Computed values

1. an adatom of I on free-standing monolayer h-BN: r2SCAN+rVV10 most stable charge with Fermi level in mid gap -1 e
2. freestanding (110)-oriented tetragonal Hf0.5Zr0.5O2 (P42/nmc) thin film with a thickness of 4 cation layers, indexed with a = 3.6 Å, b = 3.6 Å, c = 5.2 Å, alternating Hf/Zr planes, unpassivated, symmetry imposed: one-shot HSE06 on r2SCAN+rVV10 orbitals and geometries (remark: not checked against measurements; keeps its phase only while its symmetry is held; the k-mesh can miss a band edge) electron affinity (from the bulk band edge, mean of both faces) 2.99 eV
3. the reaction CH2NH* → CH2N* + H* on Si-terminated NbSi2(10-12): rev-vdW-DF2 (remark: this method missed its lab check; the surface itself rearranges) activation barrier from the adsorbed reactant 0.87 eV, energy of the transition state relative to the gas-phase reactant -1.05 eV
4. a-In–Ga–Zn–O with cation ratio In:Ga:Zn = 1:4:1, O atom (bonded to 3 Ga; 3.51 Å from the defect) at interstitial H (charge +1; as a hydroxyl; nearest metals Ga at 2.5 Å, In at 2.7 Å, Ga at 2.8 Å, In at 3.1 Å and Ga at 3.2 Å): LAK on r2SCAN geometries (remark: such values missed their lab check; a learned potential made the glass) quadrupole coupling C_Q of ¹⁷O 6.13 MHz
5. H-passivated GaP(001) 2×2 surface, reaction As2(g) → As2* (adsorption of a growth species), one H on each dimer, 1.18 nm² cell: r2SCAN+rVV10 (remark: not checked against measurements) adsorption energy (negative if bound) -0.65 eV
6. reaction RuO(dmbd)* → Ru(dmbd)* + O* on Ru(10-15), dmbd: 2,3-dimethylbutadiene: optB88-vdW//rev-vdW-DF2 (remark: the same calculation in rev-vdW-DF2 missed its lab check; the barrier may be too low, as DFT didn't follow the whole path) activation barrier from the adsorbed reactant 0.36 eV
7. interstitial oxygen near the interface between amorphous Al2O3 and the underlying amorphous InGa3Zn2O8, 0.9 Å into the amorphous InGa3Zn2O8 from interface 2, bonded to 1 Al + 1 In + 1 O at charge +2, bonded to 1 Ga + 1 In + 1 Zn at charge -2: HSE06 (remark: one site in one model; shallow levels aren't counted; includes a wider rearrangement of the stack; the defect moves or rebonds away from this site; its depth differs with its charge) stable charge with the Fermi level at the VBM of amorphous InGa3Zn2O8 2 e, stable charge with the Fermi level at the CBM of amorphous InGa3Zn2O8 -2 e
8. initially bare amorphous InGaZnO4, after replacing 1.7 O per nm² by S, reaction O(surface) + 1/2 S2(g) → S(surface) + 1/2 O2(g), 1.16 nm² cell: HSE06//r2SCAN+rVV10 (remark: not checked against measurements; one patch of a glass that a learned potential made) mean reaction energy (from zero up to this coverage) 0.24 eV
9. hydroxylated bixbyite In2O3(111) slab with 3.4 OH_br per nm² plus 2.3 adsorbed HCl per nm², reaction HCl(g) → HCl(surface, split or whole), 1.78 nm² surface cell: RPBE//r2SCAN+rVV10 (remark: not checked against measurements; a rebuilt layer, which a real surface needn't reach) mean reaction energy (from zero up to this coverage) -1.06 eV, mean reaction energy (from 1.1 per nm² up to this coverage) -0.80 eV
10. gaseous InH2(CF3): PBE0-D3(BJ) In-H distance (centre to ligand) 1.714 Å, In-C distance (centre to ligand) 2.229 Å, intrinsic atomic orbital charge on the central In 0.68 e, Bader charge on the central In 1.19 e
11. the reaction cyclo[CH(SiH3)CHCHCHCH]* → cyclo[CH(SiH2)CHCHCHCH]* + H* on Si-terminated IrSi(011) (axes b < a < c): RPBE//rev-vdW-DF2 (remark: not checked against measurements) reaction energy (each species adsorbed separately) -1.01 eV
12. lanthanum substituted for hafnium at the head-to-tail 90° domain wall on the (011) plane of HfO2 (space group Pca2_1), b–c exchange twin via (a,c,b), q = -1, defect at x = 0, y = 0, z = 0 in the non-polar parent cell, areal defect density on the wall 1/(74 Å²): HSE06 on r2SCAN+rVV10 geometries (remark: not checked against measurements; the periodic cell distorts the wall's potential step; the wall slides freely from some places; the wall is held partway through a step, so it depends on the defects' spacing; uncorrected for its images' field, which can attract the wall) binding energy to the wall (positive if they attract) 0.153 eV